Compound; Case; Method; Remark; Thermodynamic energy threshold E_thr at 0 K [eV]
dissociative electron attachment to gas-phase GeH(OH)2 yielding H⁻ and Ge(OH)2; -; PBE0-D3(BJ)//ωB97X-D3(BJ); not checked against measurements; 0.52
gas-phase dissociative electron attachment e⁻ + Si(NMe2)3(OH) → Si(NMe2)3 + OH⁻; -; r2SCAN-D4//ωB97X-D3(BJ); not checked against measurements; 3.83
gas-phase dissociative ionization e⁻ + nPrSH → CH2CH2SH⁺ (rearranged) + CH3 + 2 e⁻; parent molecule: 1-propanethiol; B2GP-PLYP-D3(BJ)//ωB97X-D3(BJ); not checked against measurements; 10.35
gas-phase dissociative electron attachment e⁻ + CdMe2 → CdMe + CH3⁻; -; ωB97M-V//ωB97X-D3(BJ); not checked against measurements; 2.70
gas-phase dissociative electron attachment e⁻ + HfCl3(Me-amd) → HfCl3⁻ + Me-amd; Me-amd: N,N'-dimethylacetamidinato; r2SCAN-D4//ωB97X-D3(BJ); not checked against measurements; 3.84
gas-phase dissociative electron attachment e⁻ + SnH2(OMe) → SnH(OMe)⁻ + H; -; PBE0-D3(BJ)//ωB97X-D3(BJ); not checked against measurements; 0.53
appearance of Cl⁺ from gaseous WF2Cl2 under electron impact (co-products: WF2Cl + 2 e⁻); -; B2GP-PLYP-D3(BJ)//ωB97X-D3(BJ); not checked against measurements; 16.65
gas-phase dissociative ionization e⁻ + Ta(NtBu)(OH) → Ta(NtBu) + OH⁺ + 2 e⁻; -; ωB97M-V//ωB97X-D3(BJ); "not checked against measurements; spin-contaminated"; 18.10
gas-phase dissociative attachment (e + TeO(OH) → OH + TeO⁻); -; CCSD(T)//ωB97X-D3(BJ); not checked against measurements; 1.08
gas-phase electron-impact dissociative ionization e + RuH(CO)3 → RuH(CO)2⁺ + CO + 2e; -; ωB97M-V//ωB97X-D3(BJ); not checked against measurements; 8.84
gas-phase ion-pair formation e⁻ + Zr(OiPr) → Zr⁺ + OiPr⁻ + e⁻; -; B2GP-PLYP-D3(BJ)//ωB97X-D3(BJ); "not checked against measurements; spin-contaminated; an atom's spin-orbit lowering may be too small"; 9.70
dissociative electron attachment to gas-phase SiFClI yielding F⁻ and SiClI; -; PBE0-D3(BJ)//ωB97X-D3(BJ); not checked against measurements; 1.45
gas-phase dissociative electron attachment e⁻ + Ti(OMe)3(SMe) → Ti(OMe)2(SMe) + OCH3⁻; -; r2SCAN-D4//ωB97X-D3(BJ); not checked against measurements; 2.76
dipolar dissociation (DD) channel e⁻ + Ta(NH2)4 → [NH2]⁻ + [Ta(NH2)3]⁺ + e⁻ (gas phase); -; CCSD(T)//ωB97X-D3(BJ); not checked against measurements; 8.82
gas-phase ion-pair formation e⁻ + Mo(NtBu)2(OH)2 → Mo(NtBu)2(OH)⁺ + OH⁻ + e⁻; -; B2GP-PLYP-D3(BJ)//ωB97X-D3(BJ); not checked against measurements; 9.46
gas-phase dissociative ionization e⁻ + GeMe3Br → GeMe3 + Br⁺ + 2 e⁻; -; r2SCAN-D4//ωB97X-D3(BJ); not checked against measurements; 15.67
gas-phase dissociative electron attachment e⁻ + Mg(NEtMe)(OH) → Mg(NEtMe)⁻ + OH; -; r2SCAN-D4//ωB97X-D3(BJ); not checked against measurements; 3.50
gas-phase dissociative electron attachment e⁻ + MoO2Cl(OMe) → MoO2Cl + OCH3⁻; -; CCSD(T)//ωB97X-D3(BJ); "not checked against measurements; some of this molecule's thresholds have a large triples correction"; 2.70
gas-phase dissociative ionization e⁻ + RhCp(NCMe) → RhCp⁺ + MeCN + 2 e⁻; NCMe: acetonitrile; B2GP-PLYP-D3(BJ)//ωB97X-D3(BJ); not checked against measurements; 7.62
appearance of F⁺ from gaseous VF3 under electron impact (co-products: VF2 + 2 e⁻); -; r2SCAN-D4//ωB97X-D3(BJ); not checked against measurements; 22.90
gas-phase dissociative ionization e⁻ + ScH(OMe)2 → Sc(OMe)2 + H⁺ + 2 e⁻; -; CCSD(T)//ωB97X-D3(BJ); not checked against measurements; 16.70
gas-phase electron-impact dissociative ionization e + BH3(NH3) → BH3⁺ + NH3 + 2e; -; r2SCAN-D4//ωB97X-D3(BJ); not checked against measurements; 12.94
the gas-phase dissociative ionization e⁻ + Sn(SH)2 → Sn(SH) + SH⁺ + 2 e⁻; -; ωB97M-V//ωB97X-D3(BJ); not checked against measurements; 13.46
gas-phase dissociative attachment (e + Fe(CO)2 → CO + Fe(CO)⁻); -; CCSD(T)//ωB97X-D3(BJ); "not checked against measurements; some of this molecule's thresholds have a large triples correction; spin-contaminated"; 0.45
gas-phase dissociative ionization e⁻ + GeH2(iBu) → GeH(iBu)⁺ + H + 2 e⁻; -; CCSD(T)//ωB97X-D3(BJ); not checked against measurements; 10.37
the gas-phase dissociative ionization e⁻ + i-C3F7OCH3 → CF3CF(O)CF3⁺ (rearranged) + CH3 + 2 e⁻; parent molecule: heptafluoroisopropyl methyl ether; PBE0-D3(BJ)//ωB97X-D3(BJ); -; 11.51
gas-phase ion-pair formation e⁻ + SnMe(OMe) → SnMe⁺ + OCH3⁻ + e⁻; -; r2SCAN-D4//ωB97X-D3(BJ); not checked against measurements; 8.71
appearance of O⁺ from gaseous SiO2 under electron impact (co-products: SiO + 2 e⁻); -; PBE0-D3(BJ)//ωB97X-D3(BJ); not checked against measurements; 18.12
the gas-phase dissociative electron attachment e⁻ + BN → N + B⁻; parent molecule: boron mononitride; r2SCAN-D4//ωB97X-D3(BJ); not checked against measurements; 4.22
gas-phase dissociative ionization e⁻ + WCpH → WH + Cp⁺ + 2 e⁻; -; CCSD(T)//ωB97X-D3(BJ); not checked against measurements; 12.55
gas-phase dissociative electron attachment e⁻ + ZnMe(SMe) → ZnMe + SMe⁻; -; B2GP-PLYP-D3(BJ)//ωB97X-D3(BJ); not checked against measurements; 1.63
gas-phase dissociative ionization e⁻ + GaCl2(OPh) → GaCl2⁺ + OPh + 2 e⁻; -; ωB97M-V//ωB97X-D3(BJ); not checked against measurements; 11.00